Calculated properties

Compound & System & Method & Remark & ε(+2/+1) − E$_{VBM}$, In$_{0.5}$Ga$_{0.5}$As [eV] \\
\hline
a regular As-As bond with added H near the interface of Al2O3 on As-terminated In0.5Ga0.5As(001) & 1.2 Å into the In0.5Ga0.5As from interface 1, the upper As-terminated (001) face of In0.5Ga0.5As against Al2O3 & DFT-r2SCAN & one site in one model; one charge is only metastable; includes a wider rearrangement of the stack; the same calculation in HSE06 missed its lab check & -1.09 \\